{"formula": "Zn5TeSe4", "sg": "I-4m2", "xc": "G0W0@r²SCAN, with spin-orbit coupling where it matters, averaged at 300 K, over all directions", "⟨m_e*⟩ (G₀W₀) [m_e]": 0.14}
{"formula": "Nb5Sb4", "sg": "I4/m", "xc": "r2SCAN meta-GGA", "room-temperature resistivity [uOhm cm]": 53}
{"formula": "CrZrO4", "sg": "C2/c", "xc": "r²SCAN+U", "shear modulus G [GPa]": 98, "Young's modulus E [GPa]": 258}
{"formula": "Ti2Nb3Mo4(11-22)", "sg": "P-3m1", "xc": "r²SCAN+rVV10", "E_surf [J m⁻²]": 3.1}